Compound; Symmetry; Functional; Result
Mo₂W₄C₃; Cm, No. 8; r²SCAN+SOC; average DOS within approximately ±0.4 eV of the Fermi level 0.551 states/eV per atom
SrAcO2I; I4mm; PBEsol; bulk modulus K 35 GPa